First-principles data

NaLaTi3Bi5 in C2/m, no. 12 / r2SCAN+rVV10 / elastic shear modulus: 17 GPa / Young modulus: 45 GPa
Ir8O in R-3m / r²SCAN / elastic shear modulus: 143 GPa / Young modulus: 367 GPa
BaPt4Sb6 in R-3, no. 148 / r2SCAN+rVV10 / elastic shear modulus: 50 GPa / Young modulus: 129 GPa
AgHg2AlO4 in P2/c, no. 13 / PBEsol / elastic shear modulus: 10 GPa / Young modulus: 29 GPa
NdPtPb in P-62m / r²SCAN / elastic shear modulus: 44 GPa / Young modulus: 116 GPa
Lu2RuAl in P4/mmm, no. 123 / r²SCAN / elastic shear modulus: 57 GPa / Young modulus: 143 GPa
Mg4ZnO5 in I4/m / r2SCAN+rVV10 / elastic shear modulus: 123 GPa / Young modulus: 299 GPa
Hf8Ti25Si15 in I422, no. 97 / r²SCAN / elastic shear modulus: 93 GPa / Young modulus: 229 GPa
Ba9Ge3N10 in P6_3/m, no. 176 / r²SCAN / elastic shear modulus: 21 GPa / Young modulus: 56 GPa
ordered Ba1.5Sr0.5Ge in P2_1/m, no. 11 / r²SCAN / elastic shear modulus: 14 GPa / Young modulus: 36 GPa
NaCo3Ge4 in R-3m, no. 166 / r²SCAN / elastic shear modulus: 38 GPa / Young modulus: 97 GPa
Mo5Re in P21/m / r²SCAN / elastic shear modulus: 127 GPa / Young modulus: 333 GPa